DFT results

Sb2SO6 (space group C2/c, No. 15) | AK13 | hole effective mass mh* harmonically averaged over directions 1.350 m_e
intermetallic NbNi (space group P4/mmm, No. 123), with the lattice vectors of VNi | HISS | average DOS within approximately ±0.2 eV of the Fermi level 0.404 states/eV per atom | spin polarisation of the electronic states near the Fermi level 14.92 % | largest atomic spin magnetic moment 0.334 μB
Cd5SSe4 (space group R3m) | HSE06 | theoretical energy band gap 1.5 eV
intermetallic NaBaBi (space group F-43m, No. 216) | PET-OMat-S (machine-learned potential) | E_f -0.7 eV atom⁻¹